1. Pb3CdSnS5 (R3m, No. 160): RS-DDH computed band-gap energy 0.6 eV
2. B33 NiTi (Cmcm, No. 63), -0.5% biaxial strain in the (001) plane: HSE06 computed band-gap energy 0.0 eV [observed: unstrained NiTi (austenite, Pm-3m): band gap = 0 eV (metallic, no gap)]
3. Mg4LaZn (P4/mmm, No. 123): r2SCAN-L computed band-gap energy 0.0 eV
4. NaBeAs (P63/mmc, No. 194): r2SCAN computed band-gap energy 1.7 eV
5. NaOsF6 (R-3): HSE06 computed band-gap energy 3.6 eV
6. ordered MgS0.5Te0.5 (I-42d, No. 122), at 3 GPa: PBEsol computed band-gap energy 2.6 eV
7. V3S4Se2 (P3m1, No. 156): LDA computed band-gap energy 0.0 eV
8. rock-salt TaC (Fm-3m), +1.5% uniaxial strain along [110]: r2SCAN+SOC computed band-gap energy 0.0 eV